First-principles data

[LAK] La doping on the Al site in an amorphous Al₂O₃ capacitor stack with Ru(0001) electrodes on both sides, in amorphous Al₂O₃, 4.1 Å from the outermost electrode layer at interface 1, site with 5 O nearest neighbours, areal density 10.5×10¹³ cm⁻² (remark: one site in one model; the defect moves or rebonds away from this site): ΔN_Bader of the electrode due to the defect (positive for electrons gained) = -0.01, lanthanum Bader charge = 2.18 e
[PBEsol] H in place of O in the a-Ta₂O₅ stack between TiN(001) electrodes, with an added 5.2 O/nm², interface 1, 2.3 Å from the electrode's outermost plane, site bonded to 1 Ta and 1 Ti, 8.6×10¹³ /cm² (remark: one site in one model; the defect moves or rebonds away from this site): ΔN_Bader of the electrode due to the defect (positive for electrons gained) = 1.07, hydrogen Bader charge = 0.58 e
[LAK] substitutional Al at the Hf site in an amorphous HfO₂ stack between TiN(001) electrodes, a-HfO₂ site 3.2 Å from the terminal electrode plane of interface 1, coordination 1 N + 5 O, at 8.6×10¹³ per cm² (remark: one site in one model; the defect moves or rebonds away from this site): ΔN_Bader of the electrode due to the defect (positive for electrons gained) = -0.50, aluminum Bader charge = 2.59 e
[r²SCAN] Ti on Al's site in a stack of amorphous Al2O3 between Mo(110) electrodes with 6.2 more O per nm², 9.4 Å from the electrode's outer plane at interface 2, in the amorphous Al2O3, at a site bonded to 4 O, 8.9×10¹³ per cm² (remark: one site in one model; a level is partly filled, so the charge isn't a whole one): ΔN_Bader of the electrode due to the defect (positive for electrons gained) = 0.16, titanium Bader charge = 2.06 e